formula & functional & remark & lg(k_rev/s⁻¹) at 300 °C, site-normalised, unit coverages & log10 of the reaction probability per incident gas molecule at 300 °C \\
\hline
F-transfer step from adsorbed SiHF3 to the Mo(111) surface, SiHF3* → SiHF2* + F* & harmonic transition-state theory on RPBE//rev-vdW-DF2 & it probably has a faster way to split; the saddle is mainly another motion than the bond's breaking & -3.4 & -6.9 \\